DFT results

Compound; Space group; System; Theory; Result; experiment
Ba2YNbO6; Fm-3m; -1.5% uniaxial strain along [111]; DFT (PBEsol); "lattice constant a 8.393 angstrom; density ρ 6.208 g/cm³; mean nearest-neighbor separation 2.196 angstrom; d_min(O–first shell) 1.985 angstrom; d_max from O to its first coordination shell 2.212 angstrom; mean lateral strain ε_lat 0.462 %"; unstrained Ba2YNbO6 (Fm-3m): a = 8.436 Å, density = 6.11 g/cm³
Bi2RuFeO6; P4/mmm, #123; at 8 GPa; DFT (PBE); "lattice constant a 3.856 angstrom; c lattice constant 7.865 angstrom; density ρ 9.527 g/cm³; mean nearest-neighbor separation 2.080 angstrom; average nearest-neighbor distance at the 6-coordinate Fe site 1.934 angstrom"; -
LaIr3Si2; P6/mmm, #191; at 5 GPa; DFT (r2SCAN); "lattice constant a 5.586 angstrom; c lattice constant 3.645 angstrom; density ρ 13.01 g/cm³; mean nearest-neighbor separation 2.565 angstrom; d_min(Si–first shell) 2.433 angstrom; d_max from Si to its first coordination shell 2.433 angstrom"; -
HgCo5F12; Cmmm; -; PBE+U; "lattice constant a 6.839 angstrom; lattice parameter b 6.896 angstrom; c lattice constant 9.879 angstrom"; -